{"compound": "amorphous In-Ga-Zn oxide (In:Ga:Zn = 3:1:2)", "system": "In atom (bonded to 5 O; 2.41 Å from the defect) at an O vacancy (charge +2; the missing O was bonded to 1 In, 1 Ga and 2 Zn; nearest metals Ga at 1.9 Å, In at 2.4 Å, Zn at 2.4 Å, Zn at 2.9 Å and Zn at 3.0 Å)", "method": "r²SCAN", "remark": "such values missed their lab check, which had only other elements; a learned potential made the glass; includes a lasting rearrangement of the glass", "¹¹⁵In nuclear quadrupole coupling constant (C_Q) [MHz]": -280, "asymmetry η_Q of the quadrupole coupling tensor": 0.88}
{"compound": "amorphous indium gallium zinc oxide with an atomic ratio of In:Ga:Zn = 10:1:1", "system": "In atom (bonded to 5 O at 2.10 to 2.18 Å) (the highest in coupling of 3 such), defect-free, melt-quenched sample 2", "method": "r2SCAN with semicore states", "remark": "such values missed their lab check, which had only other elements; a learned potential made the glass", "¹¹⁵In nuclear quadrupole coupling constant (C_Q) [MHz]": 208}
{"compound": "amorphous indium gallium zinc oxide with an atomic ratio of In:Ga:Zn = 1:1:4", "system": "In atom (bonded to 5 O; 3.83 Å from the defect) at an O vacancy holding two H (charge +2; as one H on metal and a hydroxyl; the missing O was bonded to 4 Zn; nearest metals Zn at 2.0 Å, Zn at 2.3 Å, Zn at 2.3 Å, Zn at 2.3 Å and Zn at 3.5 Å)", "method": "HSE06 on r2SCAN geometries", "remark": "such values missed their lab check, which had only other elements; a learned potential made the glass", "¹¹⁵In nuclear quadrupole coupling constant (C_Q) [MHz]": 147}
{"compound": "amorphous InGaZnO4 (cooled at 270 K/ps)", "system": "In atom (bonded to 5 O at 2.13 to 2.21 Å), defect-free, quenched sample 8", "method": "r²SCAN", "remark": "such values missed their lab check, which had only other elements; a learned potential made the glass; the sign means little, as η is near 1", "¹¹⁵In nuclear quadrupole coupling constant (C_Q) [MHz]": 238, "asymmetry η_Q of the quadrupole coupling tensor": 0.90}
{"compound": "amorphous ternary oxide containing indium and zinc in a mole ratio of 2 to 1", "system": "In atom (bonded to 6 O at 2.10 to 2.30 Å), defect-free, melt-quenched sample 1", "method": "LAK on r2SCAN geometries", "remark": "such values missed their lab check, which had only other elements; a learned potential made the glass", "¹¹⁵In nuclear quadrupole coupling constant (C_Q) [MHz]": -180}
{"compound": "amorphous In-Ga oxide (In:Ga = 3:1)", "system": "In atom (bonded to 6 O at 2.11 to 2.54 Å), defect-free, quenched sample 4", "method": "LAK on r2SCAN geometries", "remark": "such values missed their lab check, which had only other elements; a learned potential made the glass", "¹¹⁵In nuclear quadrupole coupling constant (C_Q) [MHz]": -226}
{"compound": "amorphous indium gallium zinc oxide with an atomic ratio of In:Ga:Zn = 2:1:2", "system": "In atom (bonded to 5 O; 3.73 Å from the defect) at interstitial H (charge -1; as H on metal; nearest metals Zn at 1.8 Å, In at 1.9 Å, Zn at 2.4 Å, In at 3.3 Å and Zn at 3.4 Å)", "method": "HSE06 on r2SCAN geometries", "remark": "such values missed their lab check, which had only other elements; a learned potential made the glass; usually not the lowest form at this charge", "¹¹⁵In nuclear quadrupole coupling constant (C_Q) [MHz]": 173}
{"compound": "amorphous In2O3", "system": "In atom (bonded to 6 O; 2.89 Å from the defect) at interstitial H (charge -1; as H on metal; nearest metals In at 1.8 Å, In at 1.9 Å, In at 2.8 Å, In at 2.9 Å and In at 3.5 Å)", "method": "LAK on r2SCAN geometries", "remark": "such values missed their lab check, which had only other elements; a learned potential made the glass; usually not the lowest form at this charge", "¹¹⁵In nuclear quadrupole coupling constant (C_Q) [MHz]": 173}
{"compound": "amorphous ternary oxide containing indium and zinc in a mole ratio of 1 to 1", "system": "In atom (bonded to 6 O at 2.11 to 2.54 Å), defect-free, melt-quenched sample 1", "method": "HSE06 on r2SCAN geometries", "remark": "such values missed their lab check, which had only other elements; a learned potential made the glass", "¹¹⁵In nuclear quadrupole coupling constant (C_Q) [MHz]": 262}
{"compound": "amorphous indium gallium zinc oxide with an atomic ratio of In:Ga:Zn = 3:1:1", "system": "In atom (bonded to 6 O; 3.51 Å from the defect) at an O vacancy holding two H (charge 0; as two H on metals; the missing O was bonded to 1 In and 3 Zn; nearest metals Zn at 1.9 Å, Zn at 2.1 Å, In at 2.1 Å, Zn at 2.8 Å and Zn at 3.3 Å)", "method": "r²SCAN", "remark": "such values missed their lab check, which had only other elements; a learned potential made the glass", "¹¹⁵In nuclear quadrupole coupling constant (C_Q) [MHz]": 210, "asymmetry η_Q of the quadrupole coupling tensor": 0.35}
{"compound": "amorphous ternary oxide containing indium and zinc in a mole ratio of 5 to 1", "system": "In atom (bonded to 5 O; to 6 O without the defect; 2.80 Å from the defect) at an O vacancy (charge +2; the missing O was bonded to 4 In and 1 Zn; nearest metals Zn at 2.2 Å, In at 2.5 Å, In at 2.6 Å, In at 2.7 Å and In at 2.8 Å)", "method": "HSE06 on r2SCAN geometries", "remark": "such values missed their lab check, which had only other elements; a learned potential made the glass; the sign means little, as η is near 1", "¹¹⁵In nuclear quadrupole coupling constant (C_Q) [MHz]": 212}
{"compound": "amorphous indium gallium zinc oxide with an atomic ratio of In:Ga:Zn = 4:1:1", "system": "In atom (bonded to 5 O; to 6 O without the defect; 2.55 Å from the defect) at an O vacancy holding one H (charge -1; as H on metal; the missing O was bonded to 3 In and 1 Zn; nearest metals Ga at 1.7 Å, In at 1.7 Å, In at 2.5 Å, In at 2.9 Å and Zn at 3.2 Å)", "method": "r²SCAN", "remark": "such values missed their lab check, which had only other elements; a learned potential made the glass; metals trap two of the electrons, and in HSE06 such forms are almost never as stable as charge +1", "¹¹⁵In nuclear quadrupole coupling constant (C_Q) [MHz]": 401, "asymmetry η_Q of the quadrupole coupling tensor": 0.48}
{"compound": "amorphous indium gallium zinc oxide with an atomic ratio of In:Ga:Zn = 5:1:6", "system": "In atom (bonded to 5 O at 2.07 to 2.18 Å), defect-free, melt-quenched sample 4", "method": "r²SCAN", "remark": "such values missed their lab check, which had only other elements; a learned potential made the glass", "¹¹⁵In nuclear quadrupole coupling constant (C_Q) [MHz]": 229, "asymmetry η_Q of the quadrupole coupling tensor": 0.38}
{"compound": "amorphous indium gallium zinc oxide with an atomic ratio of In:Ga:Zn = 4:2:3", "system": "In atom (bonded to 5 O; 3.08 Å from the defect) at interstitial H (charge +1; as a hydroxyl; nearest metals In at 2.6 Å, In at 2.6 Å, In at 2.7 Å, Ga at 2.8 Å and In at 3.0 Å)", "method": "LAK on r2SCAN geometries", "remark": "such values missed their lab check, which had only other elements; a learned potential made the glass", "¹¹⁵In nuclear quadrupole coupling constant (C_Q) [MHz]": -161}
{"compound": "amorphous indium gallium zinc oxide with an atomic ratio of In:Ga:Zn = 2:1:1", "system": "In atom (bonded to 6 O; 3.91 Å from the defect) at interstitial H (charge -1; as H on metal; nearest metals In at 1.8 Å, In at 1.9 Å, Ga at 2.8 Å, In at 3.4 Å and Ga at 3.5 Å)", "method": "LAK on r2SCAN geometries", "remark": "such values missed their lab check, which had only other elements; a learned potential made the glass; usually not the lowest form at this charge", "¹¹⁵In nuclear quadrupole coupling constant (C_Q) [MHz]": 122}
{"compound": "amorphous ternary oxide containing indium and gallium in a mole ratio of 1 to 1", "system": "In atom (bonded to 5 O; to 6 O without the defect; 3.77 Å from the defect) at an O vacancy (charge +2; the missing O was bonded to 1 In and 2 Ga; nearest metals In at 2.1 Å, Ga at 2.2 Å, Ga at 2.3 Å, Ga at 2.7 Å and Ga at 3.2 Å)", "method": "r²SCAN", "remark": "such values missed their lab check, which had only other elements; a learned potential made the glass; includes a lasting rearrangement of the glass", "¹¹⁵In nuclear quadrupole coupling constant (C_Q) [MHz]": -169, "asymmetry η_Q of the quadrupole coupling tensor": 0.87}
{"compound": "amorphous ternary oxide containing indium and zinc in a mole ratio of 1 to 3", "system": "In atom (bonded to 6 O at 2.18 to 2.31 Å), defect-free, melt-quenched sample 1", "method": "HSE06 on r2SCAN geometries", "remark": "such values missed their lab check, which had only other elements; a learned potential made the glass", "¹¹⁵In nuclear quadrupole coupling constant (C_Q) [MHz]": 139}
{"compound": "amorphous indium gallium zinc oxide with an atomic ratio of In:Ga:Zn = 2:3:1", "system": "In atom (bonded to 5 O at 2.07 to 2.29 Å), defect-free, melt-quenched sample 1", "method": "HSE06 on r2SCAN geometries", "remark": "such values missed their lab check, which had only other elements; a learned potential made the glass", "¹¹⁵In nuclear quadrupole coupling constant (C_Q) [MHz]": -134}
{"compound": "amorphous indium gallium zinc oxide with an atomic ratio of In:Ga:Zn = 2:1:3", "system": "In atom (bonded to 6 O; 2.67 Å from the defect) at interstitial H (charge +1; as a hydroxyl; nearest metals Zn at 2.5 Å, In at 2.7 Å, In at 2.7 Å, In at 2.7 Å and Zn at 2.9 Å)", "method": "r²SCAN", "remark": "such values missed their lab check, which had only other elements; a learned potential made the glass; includes a lasting rearrangement of the glass", "¹¹⁵In nuclear quadrupole coupling constant (C_Q) [MHz]": -378, "asymmetry η_Q of the quadrupole coupling tensor": 0.24}
{"compound": "amorphous indium gallium zinc oxide with an atomic ratio of In:Ga:Zn = 2:2:1", "system": "In atom (bonded to 6 O at 2.08 to 2.21 Å), defect-free, melt-quenched sample 1", "method": "r²SCAN", "remark": "such values missed their lab check, which had only other elements; a learned potential made the glass", "¹¹⁵In nuclear quadrupole coupling constant (C_Q) [MHz]": 66, "asymmetry η_Q of the quadrupole coupling tensor": 0.78}
{"compound": "amorphous In-Ga-Zn oxide (In:Ga:Zn = 3:2:1)", "system": "In atom (neighbours O at 2.02, 2.16, 2.19, 2.21 and 2.25 Å; nearest metal Ga at 2.96 Å; 2.54 Å from the defect) at an O vacancy (charge +2; the missing O was bonded to 3 In and 1 Ga; nearest metals In at 2.1 Å, In at 2.5 Å, In at 2.5 Å, Ga at 2.8 Å and Ga at 3.7 Å)", "method": "LAK on r2SCAN geometries", "remark": "such values missed their lab check, which had only other elements; a learned potential made the glass", "¹¹⁵In nuclear quadrupole coupling constant (C_Q) [MHz]": -325, "asymmetry η_Q of the quadrupole coupling tensor": 0.31}
{"compound": "amorphous indium gallium zinc oxide with an atomic ratio of In:Ga:Zn = 1:1:2", "system": "In atom (bonded to 6 O; 3.83 Å from the defect) at an O vacancy (charge +2; the missing O was bonded to 3 In and 1 Zn; nearest metals In at 2.1 Å, In at 2.2 Å, Zn at 2.4 Å, In at 2.8 Å and Zn at 3.5 Å)", "method": "LAK on r2SCAN geometries", "remark": "such values missed their lab check, which had only other elements; a learned potential made the glass; includes a lasting rearrangement of the glass", "¹¹⁵In nuclear quadrupole coupling constant (C_Q) [MHz]": 169}
{"compound": "amorphous ternary oxide containing indium and gallium in a mole ratio of 1 to 2", "system": "In atom (bonded to 5 O; 3.89 Å from the defect) at an O vacancy holding one H (charge -1; as H on metal; the missing O was bonded to 4 In; nearest metals In at 2.0 Å, In at 2.1 Å, In at 2.2 Å, In at 2.8 Å and Ga at 3.3 Å)", "method": "HSE06 on r2SCAN geometries", "remark": "such values missed their lab check, which had only other elements; a learned potential made the glass; metals trap two of the electrons, and in HSE06 such forms are almost never as stable as charge +1", "¹¹⁵In nuclear quadrupole coupling constant (C_Q) [MHz]": -142}
{"compound": "amorphous indium gallium zinc oxide with an atomic ratio of In:Ga:Zn = 5:1:3", "system": "In atom (bonded to 5 O; to 6 O without the defect; 3.94 Å from the defect) at interstitial H (charge +1; as a hydroxyl; nearest metals Ga at 2.4 Å, Zn at 2.5 Å, Zn at 2.6 Å, Zn at 3.1 Å and Ga at 3.2 Å)", "method": "LAK on r2SCAN geometries", "remark": "such values missed their lab check, which had only other elements; a learned potential made the glass; includes a lasting rearrangement of the glass", "¹¹⁵In nuclear quadrupole coupling constant (C_Q) [MHz]": -208}
{"compound": "amorphous indium gallium zinc oxide with an atomic ratio of In:Ga:Zn = 1:4:1", "system": "In atom (bonded to 5 O; 2.62 Å from the defect) at interstitial H (charge +1; as a hydroxyl; nearest metals Ga at 2.4 Å, Ga at 2.6 Å, In at 2.6 Å, Ga at 2.8 Å and Ga at 2.9 Å)", "method": "HSE06 on r2SCAN geometries", "remark": "such values missed their lab check, which had only other elements; a learned potential made the glass; includes a lasting rearrangement of the glass", "¹¹⁵In nuclear quadrupole coupling constant (C_Q) [MHz]": 241}
{"compound": "amorphous In-Ga-Zn oxide (In:Ga:Zn = 1:3:2)", "system": "In atom (bonded to 4 O and 1 H; to 5 O without the defect; 1.98 Å from the defect) at an O vacancy holding one H (charge +1; as H on metal; the missing O was bonded to 2 In, 1 Ga and 1 Zn; nearest metals Ga at 1.7 Å, In at 2.1 Å, In at 2.6 Å, Zn at 2.6 Å and Ga at 3.7 Å)", "method": "HSE06 on r2SCAN geometries", "remark": "such values missed their lab check, which had only other elements; a learned potential made the glass", "¹¹⁵In nuclear quadrupole coupling constant (C_Q) [MHz]": -354}
{"compound": "amorphous In-Ga-Zn oxide (In:Ga:Zn = 1:3:6)", "system": "In atom (bonded to 6 O; 3.50 Å from the defect) at interstitial H (charge -1; as H on metal; nearest metals Ga at 1.7 Å, Zn at 1.8 Å, Ga at 2.2 Å, Ga at 2.6 Å and In at 3.5 Å)", "method": "r²SCAN", "remark": "such values missed their lab check, which had only other elements; a learned potential made the glass; usually not the lowest form at this charge", "¹¹⁵In nuclear quadrupole coupling constant (C_Q) [MHz]": -300, "asymmetry η_Q of the quadrupole coupling tensor": 0.25}